rhombohedral Fe<sub>2</sub>CoNi<sub>2</sub> [R-3m] by EAM (force field) → lowest optical phonon at the zone centre (negative if imaginary) 69.04 cm⁻¹
tetragonal ordered In<sub>0.2</sub>Al<sub>0.8</sub>P [I-4] by PET-OMat-S (machine-learned potential) → lowest optical phonon at the zone centre (negative if imaginary) 108.0 cm⁻¹
orthorhombic Cu<sub>2</sub>HgGeS<sub>2</sub>Se<sub>2</sub> [Fmm2] by PET-MAD-S 1.6+D3(BJ) (machine-learned potential) → lowest optical phonon at the zone centre (negative if imaginary) 38.31 cm⁻¹
orthorhombic HfMoN<sub>2</sub> [Pnma] by PBEsol → lowest optical phonon at the zone centre (negative if imaginary) 87.85 cm⁻¹
tetragonal Pd<sub>4</sub>P [I4<sub>1</sub>/a] by MACE-MPA-0 (machine-learned potential) → lowest optical phonon at the zone centre (negative if imaginary) 72.41 cm⁻¹
monoclinic Ca<sub>2</sub>AlF<sub>8</sub> [C2/m] by PET-MAD-S 1.6 (machine-learned potential) → lowest optical phonon at the zone centre (negative if imaginary) 102.4 cm⁻¹
CoVO4 [C2/m] by PBEsol → lowest optical phonon at the zone centre (negative if imaginary) 146.7 cm⁻¹
triclinic Pt<sub>2</sub>Cu<sub>13</sub> [P-1] by EAM (force field) → lowest optical phonon at the zone centre (negative if imaginary) 86.22 cm⁻¹
hexagonal SrPt<sub>2</sub>Si [P6<sub>2</sub>22] by PET-OMAD-S (machine-learned potential) → lowest optical phonon at the zone centre (negative if imaginary) 37.85 cm⁻¹
Sn2MnTe4 [C2/m] by PBEsol → lowest optical phonon at the zone centre (negative if imaginary) 44.65 cm⁻¹
monoclinic Sr<sub>5</sub>N<sub>2</sub>Se<sub>2</sub> [C2/m] by MACE-MPA-0 (machine-learned potential) → lowest optical phonon at the zone centre (negative if imaginary) 35.10 cm⁻¹
orthorhombic Ba<sub>2</sub>Cu<sub>3</sub>O<sub>5</sub> [Immm] by PBEsol → lowest optical phonon at the zone centre (negative if imaginary) 62.47 cm⁻¹
monoclinic ScBi<sub>3</sub>O<sub>6</sub> [P2<sub>1</sub>/c] by SevenNet-l3i5 (machine-learned potential) → lowest optical phonon at the zone centre (negative if imaginary) 27.25 cm⁻¹
rhombohedral vanadium aluminum carbide [R3m] by PBEsol → lowest optical phonon at the zone centre (negative if imaginary) 186.5 cm⁻¹
Cs2ZnSnTe4 [I-42m] by PBEsol → lowest optical phonon at the zone centre (negative if imaginary) 38.19 cm⁻¹
monoclinic magnesium germanium nitride [P2<sub>1</sub>/c] by PET-OMat-S+D3(BJ) (machine-learned potential) → lowest optical phonon at the zone centre (negative if imaginary) 121.7 cm⁻¹